We ran DD-PBE0 on HSE06 geometries on the W<sub>Si</sub> defect in diamond cubic Si (charge 0, spin 1, about Td symmetry, nucleus: Si with 4 Si at 2.36 Å, 4.53 Å from the atom with the most spin, mean of 12 alike) and found that its Voronoi spin population of the atom is 0.003 electrons.